Q: What does ωB97M-V//ωB97X-D3(BJ) give for gaseous LaEt2(NH2) (name: amidodiethyllanthanum)?
A: The proportion of La 6s character in the extra electron's orbital in the optimised anion structure is 41 %, the proportion of La 5d character in the extra electron's orbital in the optimised anion structure is 22 %, the weight of the relaxed anion's excess-electron orbital outside the span of the occupied free-atom shells is 33 % and the r_rms of the extra electron's orbital in the relaxed anion is 3.3 angstrom.